Simulation summary

pristine Mo(110), band of the C-C stretch of CH bonded to two C and Mo (mixed with the bend of CH bonded to two C and two Mo; the 3rd highest in wavenumber of 3 such; one mode per cell) at the reacting site after the step C5H5* → C5H4* + H* (earlier: Cp is adsorbed alone), 1.1 nm² surface cell by GGA-PBEsol (remark: not checked against measurements; the product may have lower forms) -> IIR per cell (E ⊥ surface) 4.5 km/mol